Simulation summary

DFT (PBEsol) predicts that HfPbO<sub>3</sub> in Amm2 (+1.2% equibiaxial strain in (100)) has a hole effective mass m<sub>h</sub>* harmonically averaged over directions of 0.577 m_0, an E<sub>strain</sub> of 3.289 meV per atom and a mean in-plane stress (negative in compression) of 3.231 GPa. DFT (r2SCAN) predicts that TiSrO<sub>3</sub> in R3m (remark: doubtful) has a hole effective mass m<sub>h</sub>* harmonically averaged over directions of 1.151 m_0. mBJ gives ZnPbO<sub>2</sub> in P4mm (remark: doubtful) a hole effective mass m<sub>h</sub>* harmonically averaged over directions of 0.942 m_0. PBE+D3(BJ) gives ordered In<sub>0.75</sub>Ga<sub>0.25</sub>Se in P3m1 (under uniaxial strain of -1% in the [11-20] direction) a hole effective mass m<sub>h</sub>* harmonically averaged over directions of 0.137 m_0, an E<sub>strain</sub> of 0.547 meV per atom and a uniaxial stress (tension positive) of -0.611 GPa. LAK gives AlGa<sub>2</sub>ScO<sub>6</sub> in Cm (-0.75% equibiaxial strain in (100)) (remark: doubtful) a hole effective mass m<sub>h</sub>* harmonically averaged over directions of 2.416 m_0. mBJ predicts that Na2CO3 in C2/m (+1% uniaxial strain along [001]) (remark: doubtful) has a hole effective mass m<sub>h</sub>* harmonically averaged over directions of 4.227 m_0. DFT (r2SCAN) predicts that NbScLaNaO<sub>6</sub> in C2/m (under uniaxial strain of +1% in the [100] direction) (remark: doubtful) has a hole effective mass m<sub>h</sub>* harmonically averaged over directions of 2.761 m_0. GLLB-SC gives NbScO<sub>4</sub> in P-4m2 (at 2 GPa) a hole effective mass m<sub>h</sub>* harmonically averaged over directions of 1.623 m_0. GFN1-xTB (tight binding) predicts that ordered W<sub>0.25</sub>Mo<sub>0.75</sub>S<sub>2</sub> in Imm2 (under uniaxial strain of -1.5% in the [100] direction) (remark: doubtful) has a hole effective mass m<sub>h</sub>* harmonically averaged over directions of 1.211 m_0. GFN1-xTB (tight binding) gives ordered MoS<sub>1.25</sub>Se<sub>0.75</sub> in Cm (remark: doubtful: it relaxed to a cell whose proportions differ from the given one's by over 8%) a hole effective mass m<sub>h</sub>* harmonically averaged over directions of 1.191 m_0. DFT (PBEsol) predicts that Ti2Ni2AlSb in R3m has a hole effective mass m<sub>h</sub>* harmonically averaged over directions of 0.819 m_0. LAK predicts that M'-TaLuO<sub>4</sub> in P2/c (under uniaxial strain of +1% in the [010] direction) has a hole effective mass m<sub>h</sub>* harmonically averaged over directions of 2.334 m_0. r2SCAN+D3(BJ) gives Ti<sub>2</sub>ScKO<sub>6</sub> in Amm2 a hole effective mass m<sub>h</sub>* harmonically averaged over directions of 1.610 m_0. DFT (LDA) predicts that Pb9TiO11 in P4 (-2.25% biaxial strain in the (001) plane) has a hole effective mass m<sub>h</sub>* harmonically averaged over directions of 1.702 m_0. DFT (PBE) gives ordered Na<sub>0.5</sub>Li<sub>0.5</sub>Ta<sub>0.5</sub>Nb<sub>0.5</sub>O<sub>3</sub> in R3 (+3.6% equibiaxial strain in (0001)) (remark: doubtful) a hole effective mass m<sub>h</sub>* harmonically averaged over directions of 2.834 m_0. PBE+D3 gives ordered Hg<sub>0.2</sub>Zn<sub>0.8</sub>Se<sub>0.8</sub>Te<sub>0.2</sub> in Imm2 a hole effective mass m<sub>h</sub>* harmonically averaged over directions of 0.119 m_0. DFT (PBE) predicts that Li2BaI4 in P-42m (remark: doubtful) has a hole effective mass m<sub>h</sub>* harmonically averaged over directions of 2.896 m_0. DFT (PBE) predicts that SnHf<sub>3</sub>O<sub>8</sub> in Pmm2 (under uniaxial strain of +1% in the [100] direction) (remark: doubtful) has a hole effective mass m<sub>h</sub>* harmonically averaged over directions of 1.536 m_0. DFT (PBEsol) gives AlSc<sub>2</sub>YN<sub>4</sub> in I-4m2 a hole effective mass m<sub>h</sub>* harmonically averaged over directions of 0.317 m_0. PW91 gives BaNCTeCl in P2<sub>1</sub>/m (+2.4% equibiaxial strain in (100)) a hole effective mass m<sub>h</sub>* harmonically averaged over directions of 1.762 m_0. PBE+D3(BJ) predicts that ZnCdMgO<sub>3</sub> in P3m1 (under uniaxial strain of -0.75% in the [1-100] direction) has a hole effective mass m<sub>h</sub>* harmonically averaged over directions of 1.162 m_0, an E<sub>strain</sub> of 0.350 meV per atom and a uniaxial stress (tension positive) of -1.386 GPa. DFT (LDA) predicts that ordered AlSe<sub>0.5</sub>S<sub>0.5</sub> in P-6m2 has a hole effective mass m<sub>h</sub>* harmonically averaged over directions of 0.465 m_0. PBE+U gives ordered Sr<sub>0.5</sub>Ca<sub>0.5</sub>HfO<sub>3</sub> in P4/mmm (keeping the SrCaTi<sub>2</sub>O<sub>6</sub> lattice) (remark: doubtful) a hole effective mass m<sub>h</sub>* harmonically averaged over directions of 1.152 m_0. GLLB-SC gives ordered GaP<sub>0.5</sub>As<sub>0.5</sub> in P3m1 (+1.5% equibiaxial strain in (0001)) a hole effective mass m<sub>h</sub>* harmonically averaged over directions of 0.172 m_0.